DFT results

HISS run on CrAu4 (space group I4/m) (remark: not the ground state) finished: atomic volume = 17.4 Å3/atom
GGA-PBEsol run on TiPtSi (space group P-62m) finished: bulk modulus K = 205 GPa
r2SCAN+D3(BJ) run on TiPb2S3Se3 (space group P3m1), constrained to the TiSn2S3Se3 lattice finished: density of electronic states g(E) within roughly 0.2 eV on either side of the Fermi level = 0.181 states/eV per atom
r²SCAN run on Mg2Ge2PBi2As (space group C2) finished: enthalpy of formation = -0.12 eV/atom